Formula  System  Theory  Remark  d_min(O–Hf) [angstrom]  Largest bonded O–Hf distance [angstrom]  d(O–Mo_ads) [angstrom]
amine-functionalized monoclinic HfO2(001) bearing 3.8 bridging NH2 and 3.8 bridging OH groups per square nanometer  surface O atom (bonded to 2 Hf, and to Mo of the adsorbate; 0.1 Å below the adsorbate-free surface's top heavy atom) beside intact adsorbed MoF6, adsorbed at an areal density of 0.95/nm²  r2SCAN+rVV10  the surface is metastable, as it has a lower form; at best metastable, as a reacted form is lower  2.20  2.31  1.87